{"formula": "In8Sn", "sg": "I4/mmm, No. 139", "case": "(001) surface plane, 7.5 Å thick film", "xc": "r2SCAN", "workfunction [eV]": 4.0}
{"formula": "Mg3LaY2Ir3", "sg": "Amm2", "case": "(010) surface, 18.8 Å film", "xc": "HSE06", "workfunction [eV]": 3.0}
{"formula": "LaRhSi", "sg": "P213, No. 198", "case": "(001) surface plane, 9.5 Å thick film", "xc": "HSE12s+SOC", "workfunction [eV]": 3.1}
{"formula": "Au2Ag3", "case": "(100) film, about 10 Å thick, with Cd for the outermost Ag", "xc": "HSE06", "workfunction [eV]": 4.4}
{"formula": "MgAg3", "sg": "P63/mmc, No. 194", "case": "(0001) surface plane, 4.7 Å thick film", "xc": "PBEsol", "remark": "doubtful", "workfunction [eV]": 4.2}
{"formula": "Hf5SnSb2", "sg": "I4/mcm, No. 140", "case": "(101) surface plane, 12.5 Å thick film", "xc": "r2SCAN", "workfunction [eV]": 3.9}
{"formula": "Hf2AgZn2", "sg": "P4/mbm, No. 127", "case": "(100) surface plane, 10.0 Å thick film", "xc": "PBEsol", "workfunction [eV]": 3.8}
{"formula": "Nb7Rh6", "sg": "R-3m, No. 166", "case": "(10-11) surface plane, 13.3 Å thick film", "xc": "LDA", "workfunction [eV]": 4.1}
{"formula": "CaCoSi", "sg": "P4/nmm", "case": "(100) surface, 9.7 Å film", "xc": "r2SCAN", "workfunction [eV]": 3.3}
{"formula": "SrCuAs", "case": "slab model of the (11-20) surface, roughly 8 angstroms thick, using the ordered phase's crystallographic axes, outermost arsenic atoms replaced by bismuth", "xc": "LDA", "workfunction [eV]": 3.6}
{"formula": "Ba3Cu2Si4", "sg": "C2/m, No. 12", "case": "(001) surface plane, 8.7 Å thick film", "xc": "r²SCAN+SOC", "workfunction [eV]": 3.0}
{"formula": "CoNiCu", "sg": "P4mm, No. 99", "case": "(110) surface plane, 3.5 Å thick film", "xc": "optB88-vdW", "workfunction [eV]": 4.6}
{"formula": "KIrSe2", "sg": "R-3m, No. 166", "case": "(11-20) surface plane, 5.8 Å thick film", "xc": "r2SCAN", "workfunction [eV]": 3.5}
{"formula": "V2NiCu", "sg": "P4/mmm", "case": "(110) surface, 8.8 Å film", "xc": "r2SCAN", "workfunction [eV]": 4.3}
{"formula": "Mg2Ir3Sb", "sg": "P-3m1, No. 164", "case": "(10-10) surface plane, 11.5 Å thick film", "xc": "r2SCAN", "workfunction [eV]": 4.1}
{"formula": "MgYNi2Ga2", "sg": "P-3m1, No. 164", "case": "(11-20) surface plane, 6.2 Å thick film", "xc": "r2SCAN", "workfunction [eV]": 4.2}